fluorinated m-ZrO<sub>2</sub>(-111) with 18.0 F/nm², ligand transfer F* + BCl3 → Cl* + BFCl2, which hands Cl to a top Zr atom (originally bonded to 5 F and 3 O), 1.33 nm² slab cell / r2SCAN+rVV10 (remark: the starting site has a lower form; the surface is metastable, as it has a lower form) / r(Cl–Zr) for the newly formed bond, product: 2.36 Å